Simulation summary

Crystal & Space group & System & Functional & Remark & Result \\
\hline
Nb3VRu4 & P4/mmm & neutral Nb vacancy (14-fold site), 32-atom cell, from the pure elements & DFT (LDA) & doubtful: it includes the strain energy of another functional's geometry & E$_f$ 2.7 eV \\
BiLiCs$_2$ & Cmcm, orthorhombic & V$_\text{Bi}^{0}$ defect, cell size N$_{atoms}$ = 32 & DFT (PBEsol) & doubtful: the moment doesn't fit the electron count, so bands are partly filled on this k-mesh & net spin magnetization integrated over the cell 0.750 μ_B; largest single-site spin moment (m$_{max}$) 0.023 μ_B \\
Mo$_2$NbSe$_4$Te$_2$ & - & W$_\text{Mo}$ defect (next to 6 Se) in a sheet, 1/6 substitution & DFT (PBEsol) & doubtful: the cells may differ in a second way, such as a distortion that only some of them made, so their differences needn't come from the stated change & density of states within about 0.4 eV of the Fermi energy 0.458 states/eV per atom \\
Cu$_3$La$_3$Mg$_3$As$_5$P & P31m, trigonal & - & DFT (r2SCAN) & - & calculated density 5.454 g/cc; average nearest-neighbor distance 2.647 Å; lattice parameter along the a axis 7.365 Å; lattice parameter c 7.039 Å; mean interatomic distance between phosphorus and its 4 nearest neighbouring atoms 2.576 Å; mean interatomic distance between arsenic and its 4 nearest neighbouring atoms 2.594 Å \\
V$_5$Se$_4$ & I4/m, tetragonal & Pt$_\text{V}$ defect (12-fold site), 1/15 substitution & DFT (r2SCAN) & - & density of states within about 0.4 eV of the Fermi energy 0.705 states/eV per atom \\
ZrTl$_4$Te$_4$(110) surface & C2/m, monoclinic & 4.0 Å thick layer & DFT (r2SCAN) & - & E$_{vac}$ − E$_{VBM}$ 4.5 eV \\
Pb$_7$S$_2$Se$_2$Te$_3$ & C2/m, monoclinic & Li$_\text{i}^{0}$ defect, cell size N$_{atoms}$ = 42 & DFT (PBEsol) & doubtful & net spin magnetization integrated over the cell 0.208 μ_B; largest single-site spin moment (m$_{max}$) 0.011 μ_B \\
V$_5$Ti(110) surface & C2/m, monoclinic & 10.9 Å thick layer & HSEsol & - & density of states within about 0.2 eV of the Fermi energy 0.896 states/eV per atom \\
Ni$_3$Pt$_2$Co$_2$ & R3m, rhombohedral & - & TM & - & density of states within about 0.4 eV of the Fermi energy 1.129 states/eV per atom; spin polarization near E$_F$ -66.09 %; largest single-site spin moment (m$_{max}$) 1.884 μ_B \\
AgAuTiMg & F$\bar{4}$3m, cubic & Li$_\text{Ag}$ defect, 1/8 substitution & HSE12 & - & density of states within about 0.4 eV of the Fermi energy 0.405 states/eV per atom \\
BaCuMnSe3 & Cmcm & - & DFT (PBEsol) & - & minimum optical phonon frequency ω$_{min}$ at the Γ point (imaginary modes negative) 24.85 cm-1 \\
RhAsP & P2$_1$/c, monoclinic & - & LAK & - & hole effective mass (harmonic mean over directions) 0.276 m0 \\